AuVF₆ in R-3 (uniaxial strain ∥ [0001]: +3%, transverse dimensions constant) was studied in GW (G0W0@PBEsol), where its theoretical E_g^dir equals 2.720 eV.